We ran ωB97M-V//ωB97X-D3(BJ) on gaseous BiPh2 (name: diphenylbismuth) and found that its Bi 6p character of the excess-electron orbital in the relaxed anion is 88 %, its C 2p character of the excess-electron orbital in the relaxed anion is 11 % and its RMS radius of the excess-electron orbital in the relaxed anion is 2.3 Å.
When gaseous Bi(OtBu)3 (name: tris(tert-butoxo)bismuth) is calculated with ωB97M-V//ωB97X-D3(BJ), the Bi 6p character of the excess-electron orbital in the relaxed anion is 74 %, the O 2p character of the excess-electron orbital in the relaxed anion is 19 % and the RMS radius of the excess-electron orbital in the relaxed anion is 2.0 Å.
We ran ωB97M-V//ωB97X-D3(BJ) on gaseous BiF (name: bismuth monofluoride) and found that its Bi 6p character of the excess-electron orbital in the relaxed anion is 95 % and its RMS radius of the excess-electron orbital in the relaxed anion is 2.0 Å.
When gaseous Bi(SH)2 (name: bis(sulfanyl)bismuth) is calculated with ωB97M-V//ωB97X-D3(BJ), the Bi 6p character of the excess-electron orbital in the relaxed anion is 94 % and the RMS radius of the excess-electron orbital in the relaxed anion is 2.0 Å.